crystal & functional & remark & migration energy of the substitutional sulfur–rhodium vacancy complex along [1-10] [eV] & migration energy of the substitutional sulfur–rhodium vacancy complex along [11-2] [eV] & barrier to sulfur migration by an interstitial or interstitialcy mechanism along [1-10] [eV] & barrier to sulfur migration by an interstitial or interstitialcy mechanism along [11-2] [eV] \\
\hline
S diffusion along the Σ3(111)[1-10] symmetric tilt GB in fcc Rh & RPBE & the same calculation in r2SCAN missed its lab check & 1.07 & 1.07 & 1.35 & 1.35 \\